Calculated properties

compound, space group, method, result
BaMnSe2, "P21/c, No. 14", HSE06, calculated smallest valence-to-conduction band separation at the same k-point 3.37 eV
Zn4AsNCl2, "I-4, No. 82", HSE06, calculated smallest valence-to-conduction band separation at the same k-point 2.45 eV; calculated energy gap including spin-orbit interaction 2.33 eV
RbTaMoO6, "Imma, No. 74", HSE06, calculated smallest valence-to-conduction band separation at the same k-point 3.53 eV; calculated energy gap including spin-orbit interaction 3.45 eV; calculated lowest direct energy gap with spin–orbit effects 3.52 eV
K2(H6TeO6)(SeO4), "C2/c, No. 15", r2SCAN, calculated smallest valence-to-conduction band separation at the same k-point 4.55 eV; calculated energy gap including spin-orbit interaction 4.47 eV
RbVCl6, "C2/m, No. 12", HSE06, calculated smallest valence-to-conduction band separation at the same k-point 1.80 eV; calculated energy gap including spin-orbit interaction 1.75 eV
Cu2VO3(PO4), "Cm, No. 8", HSE06, calculated smallest valence-to-conduction band separation at the same k-point 3.64 eV
RbK2TiBr6, P1, r2SCAN+U+rVV10, calculated smallest valence-to-conduction band separation at the same k-point 1.81 eV
CsVF6, "R-3m, No. 166", HSE06, calculated smallest valence-to-conduction band separation at the same k-point 5.18 eV; calculated energy gap including spin-orbit interaction 5.06 eV
Na3VSe4, "P-43m, No. 215", HSE06, calculated smallest valence-to-conduction band separation at the same k-point 2.75 eV; calculated energy gap including spin-orbit interaction 2.57 eV
Li2NiRh2O6, "C2/m, No. 12", HSE06, calculated smallest valence-to-conduction band separation at the same k-point 0.40 eV
LiMgVF6, "P42nm, No. 102", r2SCAN+U, calculated smallest valence-to-conduction band separation at the same k-point 1.85 eV
Cs4CeF7, "C2/m, No. 12", HSE06, calculated smallest valence-to-conduction band separation at the same k-point 3.64 eV
CH2ClHgN5, "P21/c, No. 14", r2SCAN+rVV10, calculated smallest valence-to-conduction band separation at the same k-point 3.04 eV; calculated energy gap including spin-orbit interaction 2.98 eV
NaZn(OH)3, P42bc, r2SCAN, calculated smallest valence-to-conduction band separation at the same k-point 3.92 eV
SeS2, "C2, No. 5", HSE06, calculated smallest valence-to-conduction band separation at the same k-point 2.31 eV; calculated energy gap including spin-orbit interaction 2.12 eV
K3MnH5, "I4/mcm, No. 140", HSE06, calculated smallest valence-to-conduction band separation at the same k-point 4.16 eV